First-principles data

| Crystal | Space group | Case | Method | Remark | me* [m_e] |
|---|---|---|---|---|---|
| Pb3ZrTiSnO9 | Cm | - | mBJ | doubtful | 2.48 |
| Ca4Zr3O10 | I4/mmm | - | GGA-PBEsol | - | 0.52 |
| MnInAsSe | R3m | - | r²SCAN | not the ground state | 0.05 |
| MgPb2SnS4 | C2/m | - | GGA-PBEsol | doubtful: the gap is so narrow that the bands may be inverted | 0.25 |
| SrMg2Ti2O7 | Cm | Cm order with 50% unlike pairs | GGA-PBEsol | doubtful: it relaxed to a cell whose proportions differ from the given one's by over 8% | 1.13 |
| Ba2SiTeSe3 | P2_1/m | - | r²SCAN | - | 0.61 |
| ZnMn2TiO6 | R3 | +0.75% (0001) biaxial strain | r2SCAN+rVV10 | doubtful | 2.26 |
| CuAlTe2 | I-42d | +3% biaxial strain in the (001) plane | GGA-PBEsol | - | 0.10 |
| AgAlSe2 | Ibam | - | HSE | doubtful: it relaxed to a cell whose proportions differ from the given one's by over 8% | 0.26 |
| phosphorus trioxide (P2O3) | P2_1/m | - | r2SCAN+D3(BJ) | - | 2.05 |
| LiO2I | C2/c | - | GGA-PBEsol | doubtful: the gap is so narrow that the bands may be inverted | 0.34 |
| SrCaPb | Pnma | +3.6% shear deformation between [010] and [001] | r²SCAN | - | 0.26 |